Simulation summary

Task: estimate the HSE06 hybrid DFT result for ScZrZn2 [Cmcm] (remark: doubtful: it includes the strain energy of another functional's geometry).
Answer: ΔHf -0.33 eV/atom

Q: What does PET-OMAD-S (machine-learned potential) give for the (100) face of Ca2Ag3In2 [C2/m] (5.1 Å thick)?
A: The surface energy is 0.66 J m⁻².

Q: What does SevenNet-l3i5 (machine-learned potential) give for Fe13Si2 [C2/m]?
A: The isotropic shear modulus μ (Hill approximation) is 58.64 GPa, the E_Hill is 157.7 GPa, the Voigt-Reuss-Hill Poisson ratio ν_VRH is 0.344, the aggregate compressional wave velocity VP is 5.668 km/s, the S-wave velocity of the polycrystalline material is 2.762 km/s and the elastic Debye temperature θD is 412.1 K.

Q: What does PET-OMat-S (machine-learned potential) give for GaAlSb2 [Pmn21]?
A: The B0 is 46 GPa.